We ran r²SCAN on the bcc Mo(110) / bcc W(110) junction (listed from the bottom up, strained by up to 0.3%, close-packed rows parallel) (remark: an idealized interface) and found that its Bader charge transfer per unit area, bottom Mo (positive when this Mo donates electrons) is 0.7 e/nm² and its σ_Bader(W, top) is -0.7 e/nm². We ran r²SCAN on the interface between bcc Mo(110) and CsCl-structured RuAl(110) (listed from the bottom up, matched at 4:2 surface cells, strained by up to 2.8%, close-packed rows parallel) (remark: an idealized interface) and found that its Bader charge transfer per unit area, bottom Mo (positive when this Mo donates electrons) is 0.7 e/nm² and its upper-RuAl net Bader charge per unit area is -0.7 e/nm². When the bcc Mo(110) / one sheet of graphene / fcc Cu(111) junction (listed from the bottom up, matched at 7:9:9 surface cells, strained by up to 2.4%, each crystal's close-packed rows turned from the last one's by 6° then 0°, taking the sheet's zigzag rows) is calculated with r²SCAN+rVV10 (remark: an idealized interface), the Bader charge transfer per unit area, bottom Mo (positive when this Mo donates electrons) is 4.1 e/nm², the net Bader charge per area of the graphene is -4.6 e/nm² and the σ_Bader(Cu, top) is 0.5 e/nm². When the bcc Mo(110) / Os2Al3-type Os2Al3(110) junction (listed from the bottom up, matched at 13:3 surface cells, strained by up to 1.9%, each crystal's close-packed rows turned from the last one's by 2°) is calculated with r²SCAN (remark: an idealized interface), the Bader charge transfer per unit area, bottom Mo (positive when this Mo donates electrons) is 0.6 e/nm² and the upper-Os₂Al₃ net Bader charge per unit area is -0.6 e/nm². We ran r²SCAN on the Mo(110)/TiC(001)/Mo(110) stack (bcc Mo, 4 atomic planes of rocksalt TiC) (listed from the bottom up, matched at 7:5:7 surface cells, strained by up to 2%, each crystal's close-packed rows turned from the last one's by 9° then 9°) (remark: an idealized interface) and found that its Bader charge transfer per unit area, bottom Mo (positive when this Mo donates electrons) is 2.1 e/nm², its electrons lost per unit area by the TiC (Bader analysis, negative if gained) is -4.2 e/nm² and its σ_Bader(Mo, top) is 2.1 e/nm². When the Mo/TaN/Mo sandwich with bcc (110) metal and a 7-plane, Ta-terminated B1 TaN(111) interlayer (listed from the bottom up, matched at 6:5:6 surface cells, strained by up to 0.9%, each crystal's close-packed rows turned from the last one's by 19° then 19°) is calculated with r²SCAN (remark: an idealized interface), the Bader charge transfer per unit area, bottom Mo (positive when this Mo donates electrons) is -1.9 e/nm², the electrons lost per unit area by the TaN (Bader analysis, negative if gained) is 3.8 e/nm² and the σ_Bader(Mo, top) is -1.9 e/nm². When the bcc Mo(110) / 4 atomic planes of rock-salt ZrN(001) / bcc Mo(110) junction (listed from the bottom up, matched at 6:4:6 surface cells, strained by up to 2%, each crystal's close-packed rows turned from the last one's by 11° then 11°) is calculated with r²SCAN (remark: an idealized interface), the Bader charge transfer per unit area, bottom Mo (positive when this Mo donates electrons) is -1.2 e/nm², the electrons lost per unit area by the ZrN (Bader analysis, negative if gained) is 2.3 e/nm² and the σ_Bader(Mo, top) is -1.2 e/nm². When the bcc Mo(110) / 4 atomic planes of Mo2N (fcc metal with ordered N in half of its octahedral holes)(001) / bcc Mo(110) junction (listed from the bottom up, matched at 8:3:8 surface cells, strained by up to 3.2%, each crystal's close-packed rows turned from the last one's by 8° then 8°) is calculated with r²SCAN (remark: an idealized interface; a layer is distorted or partly rebuilt; a lower structure may exist), the Bader charge transfer per unit area, bottom Mo (positive when this Mo donates electrons) is 1.3 e/nm², the electrons lost per unit area by the Mo₂N (Bader analysis, negative if gained) is -2.9 e/nm² and the σ_Bader(Mo, top) is 1.5 e/nm². When the bcc Mo(110) / AlAu2-terminated P21/m AuAl(101) junction (listed from the bottom up, matched at 13:3 surface cells, strained by up to 1.7%, each crystal's close-packed rows turned from the last one's by 6°) is calculated with r²SCAN (remark: an idealized interface; a lower structure may exist), the Bader charge transfer per unit area, bottom Mo (positive when this Mo donates electrons) is 1.2 e/nm² and the upper-AuAl net Bader charge per unit area is -1.2 e/nm². We ran r²SCAN on the Mo(110)/TiN/Mo(110) heterostructure with bcc Mo and a melt-and-quench TiN layer of about 10 Å (the lowest in energy of 3 small samples, listed from the bottom up, close-packed rows parallel) (remark: a learned potential made the glass; the film has reacted with the leads) and found that its Bader charge transfer per unit area, bottom Mo (positive when this Mo donates electrons) is 3.9 e/nm², its electrons lost per unit area by the TiN (Bader analysis, negative if gained) is -5.8 e/nm² and its σ_Bader(Mo, top) is 1.9 e/nm².